Simulation summary

We ran r2SCAN meta-GGA on an In atom (bonded to 4 O and 1 H; to 5 O without the defect; 1.83 Å from the defect) at interstitial H (charge -1; as H on metal; nearest metals Zn at 1.6 Å, In at 1.8 Å, In at 3.4 Å, In at 3.4 Å and Zn at 3.4 Å) in melt-quenched amorphous InGaZnO4 (quench rate 3 K/ps) (remark: such values missed their lab check, which had only other elements; a learned potential made the glass; usually not the lowest form at this charge; includes a lasting rearrangement of the glass) and found that its ¹¹⁵In C_Q is 359 MHz and its EFG tensor asymmetry is 0.83. When AlMe2Cl adsorbed on dried amorphous SiO2, with strained, exposed Si and 1.4 free OH per nm² (coverage 0.69 per nm², intact) is calculated with RPBE-D3//r²SCAN+rVV10 (remark: the same calculation in r2SCAN+rVV10 missed its lab check; one small patch, and a learned potential made the glass; counts from the monomer, though the vapour can be largely dimers; the surface is metastable, as it has a lower form; at best metastable, as a reacted form is lower in r2SCAN+rVV10), the E_ad (negative values indicate attraction to the surface) is -1.48 eV. When the reaction O-H* + SiMe3(NMe2) → O-SiMe3* + HNMe2 (SiMe3(NMe2) = (dimethylamino)trimethylsilane) on amino-functionalized HfO2(001) (monoclinic phase, μ-NH2 coverage 3.8/nm², μ-OH coverage 3.8/nm²) (supercell area 1.06 nm², p_gas = 10 Pa) is calculated with transition-state theory on ωB97M-V//r²SCAN+rVV10 (remark: r2SCAN+rVV10 missed its lab check on sticking probabilities; a lower path may exist; the slab has a lower form; with estimated vibrations), the lg(r_net / s⁻¹) per site, competing pathways excluded, T = 150 °C is -21.5, the lg(r_net / s⁻¹) per site, competing pathways excluded, T = 250 °C is -17.9, the lg(r_net / s⁻¹) per site, competing pathways excluded, T = 350 °C is -15.4 and the lg(r_net / s⁻¹) per site, competing pathways excluded, T = 450 °C is -13.6. When CH3CCH2 adsorbed on the Cu (111) facet is calculated with optB88-vdW//rev-vdW-DF2 (remark: the same calculation in rev-vdW-DF2 missed its lab check), the energy of formation from CH4(g) and H2(g) is 3.39 eV. We ran rev-vdW-DF2 on the reaction Ru(chd)(CO)3* → Ru(CO)3* + chd* on Ru(10-15) (chd: 1,3-cyclohexadiene) (remark: this method missed its lab check; it probably has a faster way to split; DFT didn't follow the whole path) and found that its activation energy (E_a) relative to the adsorbed reactant state is 0.79 eV and its E_a,app (from the gas-phase reactant) is -3.28 eV.